1. InNb$_2$Ti$_2$ (110) (C2/m), 12.7 Å thick: GGA-PBEsol work function Φ 3.72 eV
2. Ga$_2$ZnSr (010) (Cmcm), 10.6 Å thick: r²SCAN work function Φ 2.65 eV
3. InRu$_3$Sc$_2$ (100) (Cmmm), 8.8 Å thick: MS-B86bl work function Φ 4.20 eV
4. Co3AuSn2, (10-10) film, about 11 Å thick (on the ordered crystal's own axes), with Bi for the outermost Sn: mBEEF (remark: doubtful) work function Φ 4.12 eV